Simulation summary

Q: What does PBEsol give for strontium iron niobate (space group Fm-3m) (remark: not the ground state)?
A: The D(E) averaged from about 0.4 eV below to about 0.4 eV above EF is 0.299 states/eV per atom and the maximum site-projected spin moment is 3.409 μ_B.

Task: estimate the HSE06 result for GaSrB₂S₅O (space group P1).
Answer: D(E) averaged from about 0.4 eV below to about 0.4 eV above EF 0.146 states/eV per atom

Task: estimate the HSEsol result for VSn (space group Cmmm).
Answer: D(E) averaged from about 0.4 eV below to about 0.4 eV above EF 0.470 states/eV per atom

Q: What does GAM give for dititanium carbide (space group P-3m1)?
A: The D(E) averaged from about 0.4 eV below to about 0.4 eV above EF is 0.820 states/eV per atom.

Task: estimate the HSE06 result for Ni₈V₃Nb (space group Immm) (+0.5% (001) biaxial strain).
Answer: D(E) averaged from about 0.4 eV below to about 0.4 eV above EF 0.366 states/eV per atom, strain energy 0.846 meV per atom and avg. in-plane stress (+ = tension) 2.254 GPa

Q: What does PBEsol give for PtAg (space group P4/mmm) (1/1 superlattice)?
A: The D(E) averaged from about 0.4 eV below to about 0.4 eV above EF is 0.838 states/eV per atom, the direction-averaged Drude plasma frequency is 6.904 eV, the bare in-plane plasma frequency ωp,ab is 7.618 eV, the Drude plasma energy ħω_p along the c axis is 5.189 eV, the ρ × λ (directional average) is 8.256 10⁻¹⁶ Ω m² and the in-plane ρλ product is 6.756 10⁻¹⁶ Ω m².

Task: estimate the PBEsol result for GaAl₃Mo₄Zr₄ (space group Amm2) (+2.4% biaxial strain parallel to (001), zero out-of-plane strain).
Answer: D(E) averaged from about 0.4 eV below to about 0.4 eV above EF 0.560 states/eV per atom and avg. in-plane stress (+ = tension) 7.755 GPa

Task: estimate the LDA result for Co₄Zr₃Ge₄ (space group Immm) (-1.6% (001) biaxial strain).
Answer: D(E) averaged from about 0.4 eV below to about 0.4 eV above EF 0.723 states/eV per atom

In experiments on PtCr (CuAuI type, P4/mmm), the ordered moment is 2.24 μB (for Cr, 300 K, atomically ordered).
Q: What does r2SCAN give for L10 PtCr (space group P4/mmm)?
A: The D(E) averaged from about 0.4 eV below to about 0.4 eV above EF is 1.107 states/eV per atom, the frequency of the highest optical mode at Γ in the computed cell is 261.4 cm-1 and the maximum site-projected spin moment is 2.970 μ_B.

Task: estimate the optB86b-vdW result for GaAl₂Zn₆V₃ (space group C2/m) (-0.75% (001) biaxial strain).
Answer: D(E) averaged from about 0.4 eV below to about 0.4 eV above EF 0.395 states/eV per atom

Task: estimate the r²SCAN-L result for SnNi₁₀Ge (space group C2/m) (remark: doubtful: the cells may be in different spin or electronic states, so their differences needn't come from the stated change).
Answer: D(E) averaged from about 0.4 eV below to about 0.4 eV above EF 1.109 states/eV per atom

Task: estimate the LDA result for AlZnTa₂ (space group Amm2).
Answer: D(E) averaged from about 0.4 eV below to about 0.4 eV above EF 0.482 states/eV per atom